Calculated properties

Calculations on Ca3GaSn12 in P4/mmm with r2SCAN yield a CIELAB lightness of 93, an a* value of 0.00, a CIE 1976 b* coordinate of 2 and a C* of 2.

Calculations on the 151Eu Mössbauer spectrum of Eu2Be2SiO7 in P-421m with r2SCAN yield a δ(Eu) relative to EuF3 of 1.4 mm/s.